DFT results

| crystal | symmetry | case | functional | electron affinity (EA) [eV] |
|---|---|---|---|---|
| AlGeO3 | P-31m | (10-10) surface, 16.8 Å film | PBEsol | 3.59 |
| WSTe | Pmma | 2D slab, 2 layers thick | HSE06+D3 | 3.60 |
| CdCN2 | R-3m | (11-20) surface, 5.3 Å film | GAM | 2.80 |
| Ca2MgO3 | Immm | (001) surface, 4.9 Å film | r2SCAN+D4 | 1.34 |